- trigonal Na₂CuFe₂O₆ (space group P312, no. 149): DFT (r2SCAN) total magnetic moment per atom 0.00 μB/atom
- RbAlO2 (space group Cmce): DFT (PBE) total magnetic moment per atom 0.00 μB/atom